Formula, Space group, Case, Method, Remark, Result
SiSSe, P21/c, -, DD-RSH-CAM, -, calculated electronic band gap 4.4 eV
CsLi2F3, I4/mmm, -, DD-RSH-CAM, -, calculated lowest direct bandgap 13.02 eV
GeSn4C, Cm, -, r2SCAN, -, atomic volume 26 Å³/atom
Ag8Ge, I4/mmm, -, SevenNet-0 (machine-learned potential), -, compression modulus 89 GPa
CuGaSeTe, I212121, +0.8% biaxial strain in the (100) plane, vdW-DF3-opt2, -, atomic volume 25 Å³/atom
CaAuLiGe2, I-4m2, -, PET-OMat-S (machine-learned potential), -, compression modulus 61 GPa
ScSbSe3, P21/m, -, r²SCAN+D3(BJ), -, electron effective mass m* 0.70 mₑ
CdIn2SiO6, R-3, -, PET-OMAD-S (machine-learned potential), -, atomic volume 11 Å³/atom
InGa2B2P5, R3m, -, PET-OMAD-S (machine-learned potential), -, "single-crystal elastic constant C44 49.59 GPa; Voigt-Reuss-Hill Poisson ratio ν_VRH 0.267; Vickers hardness (empirical model) 7.852 GPa; longitudinal wave speed cL in a polycrystal 6.295 km s⁻¹; speed of sound (shear waves, polycrystal) 3.551 km s⁻¹; Debye characteristic temperature from elastic data 454.3 K"
In3Al3Sb2As4, P3m1, -, PET-OMAD-S+D3(BJ) (machine-learned potential), -, lowest zone-center optical phonon frequency (negative if imaginary) 27.74 cm-1
TiRuO3, R-3, -, MACE-MPA-0 (machine-learned potential), doubtful: it relaxed to a cell whose proportions differ from the given one's by over 8%; without LO-TO splitting, highest optical phonon frequency at Γ 548 cm-1
BaMgSnSe4, P4/nbm, -, RS-DDH, -, calculated electronic band gap 3.1 eV
AlGa5Te6, Cm, -, r²SCAN+D3(BJ), -, atomic volume 31 Å³/atom
Mg2HgSTe2, Imm2, -, HISS, -, atomic volume 30 Å³/atom
Mn2CoB2, Cmmm, -, r2SCAN, -, density of states within about 0.2 eV of the Fermi energy 0.347 states/eV per atom; spin polarization near the Fermi level 47.19 %; largest local magnetic moment (spin contribution) 2.804 μ_B
SiSTe, R-3m, -1.5% biaxial strain in the (0001) plane, r²SCAN+D3(BJ), -, lowest zone-center optical phonon frequency (negative if imaginary) 23.71 cm-1